First-principles data

Compound	System	Theory	Remark	Result
HfO2(-111) (monoclinic, hydroxylated, 2.3 terminal OH nm⁻² + 2.3 bridging OH nm⁻²)	surface O atom (bonded to H and 3 Hf; donating an H bond to Cl; 1.2 Å below the adsorbate-free surface's top heavy atom) beside reacted WCl6 (split into Cl5W (on Hf and O) and Cl (on Hf)), coverage 0.76 per nm²	r2SCAN ΔSCF on r2SCAN+rVV10 geometries	its lab check passed, but had no case like this; other products may be lower	core-level O 1s binding energy (from the vacuum level of the adsorbate-free surface, calibrated to one measured line) 536.98 eV; core-level O 1s binding-energy shift (relative to the substrate's own line) 1.77 eV; initial-state part of the O 1s shift (relative to the substrate's own line) 1.07 eV; final-state (screening) part of the O 1s shift (relative to the substrate's own line) 0.70 eV
hydroxylated wurtzite ZnO(0001), with 5.6 bridging OH per nm²	surface O atom (bonded to H and 2 Zn; donating an H bond to O; 0.2 Å above the adsorbate-free surface's top heavy atom) beside reacted iPrOH (split into C3H7O (on Zn) and H (on O)), coverage 0.92 per nm²	HSE06 ΔSCF on r2SCAN+rVV10 geometries	the slab has an unscreened polarization field; the slab's own field lowers the top's lines by roughly 0.2 eV against the substrate's; other products may be lower	core-level O 1s binding energy (from the vacuum level of the adsorbate-free surface, calibrated to one measured line) 533.33 eV; core-level O 1s binding-energy shift (relative to the substrate's own line) 0.21 eV
α-cristobalite SiO2(101) with 4.9 Q³ silanols/nm²	surface O atom (bonded to Si, and to Hf of the adsorbate; 0.4 Å below the adsorbate-free surface's top heavy atom) beside the adsorbed product of the step O-Hf(NEtMe)3* + O → O-HfO(NEtMe)2* + NEtMe (earlier: Hf(NEtMe)4 binds at O-H and loses NEtMe as HNEtMe), coverage 0.61 per nm²	r2SCAN ΔSCF on r2SCAN+rVV10 geometries	its lab check passed, but had no case like this; the product may have lower forms	core-level O 1s binding energy (from the vacuum level of the adsorbate-free surface, calibrated to one measured line) 536.61 eV; core-level O 1s binding-energy shift (relative to the substrate's own line) -1.36 eV; initial-state part of the O 1s shift (relative to the substrate's own line) -0.70 eV; final-state (screening) part of the O 1s shift (relative to the substrate's own line) -0.66 eV
dimerized Si(100) (2×1) fully covered by OH/H pairs, one per dimer, with the OH groups in line along one side of the row	O atom (in COS; bonded to C, and to Si of the surface) of reacted COS (inserted into a surface Si-Si bond), coverage 0.85 per nm²	PBEsol ΔSCF on r2SCAN+rVV10 geometries	its lab check passed, but had no case like this; the surface is metastable, as it has a lower form; other products may be lower	core-level O 1s binding energy (from the vacuum level of the adsorbate-free surface, calibrated to one measured line) 536.75 eV
Ru(0001), with a quarter layer of O in hcp hollows (2×2)	O atom (bonded to W, and to Ru of the surface) of intact adsorbed WOCl4, coverage 0.99 per nm²	r2SCAN ΔSCF on r2SCAN+rVV10 geometries	its lab check passed, but had no case like this; at best metastable, as a reacted form is lower	core-level O 1s binding energy (from the Fermi level, calibrated to one measured line) 530.46 eV
(-111)-oriented monoclinic ZrO2 after surface hydroxylation (4.5 × 10¹⁴ OH/cm² in bridging sites)	O atom (bonded to C, and to Zr of the surface) of intact adsorbed W(CO)6, coverage 0.75 per nm²	HSE06 ΔSCF on r2SCAN+rVV10 geometries	its lab check passed, but had no case like this	core-level O 1s binding energy (from the vacuum level of the adsorbate-free surface, calibrated to one measured line) 539.03 eV; core-level O 1s binding-energy shift (relative to the substrate's own line) 4.40 eV
bare β-Si3N4 (0001) surface	O atom (bonded to C, and to Si of the surface; O-C 1.33 Å, O-surface Si 1.71 Å; one of 2 alike) of intact adsorbed dicobalt hexacarbonyl tert-butylacetylene, coverage 0.67 per nm²	HSE06 ΔSCF on r2SCAN+rVV10 geometries	its lab check passed, but had no case like this; the surface is metastable, as it has a lower form; partly dissociated, with a bond stretched by over 18%; at best metastable, as a reacted form is lower; a bond of the surface opens; less sure, as electrons probably drifted into a level that the hole pulls down	core-level O 1s binding energy (from the vacuum level of the adsorbate-free surface, calibrated to one measured line) 537.51 eV
bare β-Ga2O3(010)	surface O atom (bonded to 2 Ga, and to W of the adsorbate; 0.2 Å below the adsorbate-free surface's top heavy atom) beside reacted WF6 (split into F5W (on Ga and O) and F (on Ga)), coverage 0.73 per nm²	PBEsol ΔSCF on r2SCAN+rVV10 geometries	its lab check passed, but had no case like this; the surface is metastable, as it has a lower form; other products may be lower	core-level O 1s binding energy (from the vacuum level of the adsorbate-free surface, calibrated to one measured line) 537.14 eV; core-level O 1s binding-energy shift (relative to the substrate's own line) 0.72 eV
hydroxylated hexagonal La2O3(0001) with a surface OH concentration of 10.0 × 10¹⁴ cm⁻²	surface O atom (bonded to 2 La, and to Zr of the adsorbate; 0.2 Å below the adsorbate-free surface's top heavy atom; one of 2 alike) beside the adsorbed product of the step O-H* + O-Zr(NEtMe)3* → (O)2Zr(NEtMe)2* + HNEtMe (earlier: Zr(NEtMe)4 binds at O-H and loses NEtMe as HNEtMe), coverage 0.83 per nm²	PBEsol ΔSCF on r2SCAN+rVV10 geometries	its lab check passed, but had no case like this; one of several forms of this termination; the surface is metastable, as it has a lower form; the product may have lower forms; a little less sure, as it converged slowly	core-level O 1s binding energy (from the vacuum level of the adsorbate-free surface, calibrated to one measured line) 532.62 eV